Within RPBE on rescaled r2SCAN geometries, an excess nitrogen atom in a-W₂C (in one cell, at the highest saddle of the easiest endless path, with nearby atoms W 2.04, W 2.05, W 2.07, W 2.32, W 2.37, W 2.56 Å away, without zero-point energy) (remark: not checked against measurements; for H in metallic glasses such barriers are mostly above the measured ones; a learned potential made the glass) is found to have a permeation activation energy (per atom, referenced to gas-phase N₂) of 1.99 eV.